Computed values

| Formula | Space group | System | Theory | Total magnetic moment per atom [Bohr magnetons per atom] |
|---|---|---|---|---|
| Rh-Co compound RhCo₃ | P6̄m2 | at 20 GPa | LAK | 0.00 |